formula  symmetry  expt.  functional  result
hexagonal Er(OH)3  P63/m  density = 6.15 g/cm³ (single crystal, X-ray)  r²SCAN  ρ_calc 6.23 g/cm^3; E_hull (compound itself excluded from the hull) -7 meV per atom
Sr2AgZn2P3  P63mc  -  HSE  calculated electronic band gap 0.0 eV
D022 MoNi3  I4/mmm  -  r²SCAN  net magnetization 0.0 μB/atom
LaIrAl4Si2  P4/mmm  -  r²SCAN  cell volume per atom 18 Å3/atom
BaGa2SiS6  P1  BaGa2SiS6 (trigonal, R3): density = 3.622 g/cm³ (calculated from lattice parameters, X-ray)  GGA-PBE  ρ_calc 3.45 g/cm^3; E_hull (compound itself excluded from the hull) 7 meV per atom; cohesive energy (E_coh) 4.05 eV/atom
cubic Sr2MnTcO6  Fm-3m  -  r²SCAN  net magnetization 0.0 μB/atom
hexagonal Na2PdGe  P63/mmc  -  r²SCAN  ρ_calc 4.28 g/cm^3; cohesive energy (E_coh) 2.77 eV/atom; density of states at the Fermi energy 0.628 per eV per atom
tetragonal LiAlSiS4  I-4  -  HSE  ΔHf -1.1 eV/atom
Ca2SiO4  P63mc  density = 3.053 g/cm³ (α, single crystal, single-crystal diffraction)  r²SCAN  ρ_calc 2.97 g/cm^3; E_hull (compound itself excluded from the hull) 239 meV per atom; cohesive energy (E_coh) 5.97 eV/atom
monoclinic SrCa2N2  C2/c  -  r²SCAN  net magnetization 0.0 μB/atom
rhombohedral TlHoTe2  R-3m  -  GGA-PBE  ΔHf -1.0 eV/atom
orthorhombic FeOsIr  Amm2  -  r²SCAN  calculated electronic band gap 0.0 eV